First-principles data

Pb₂Rb₃Br₃Cl₄ in Imm2 | DFT-HSE06 | theoretical E_g^dir: 3.08 eV | theoretical SOC-corrected band gap: 2.17 eV | theoretical lowest direct energy gap with spin–orbit effects: 2.18 eV
Zn2PaNpO8 in C2/m, 237Np Mössbauer spectrum | DFT-r2SCAN | Np IS vs. NpAl₂: -76 mm/s | quadrupolar coupling constant at the Np nucleus: -227.80 mm/s | Np-site V_zz: -116 ×10²¹ V/m² | (V_xx − V_yy)/V_zz at the Np site: 0.60
ordered Mg₀.₅Zn₀.₅Ni in Fm3̄m | DFT-r2SCAN | real dielectric function ε_1(633 nm): -8.6 | imaginary part of the dielectric constant at a wavelength of 633 nm: 14
HfCs₂Cl₈ in C2/m | r2SCAN+rVV10 | electron density-of-states effective mass: 10 mₑ | 300 K effective density of conduction-band states N_C: 8.4e+20 cm^-3 | energy separation between the two lowest conduction bands: 1.39 eV | effective mass (holes): 3.2 mₑ | hole DOS effective mass: 4.3 mₑ | valence-band effective DOS at 300 K: 2.2e+20 cm^-3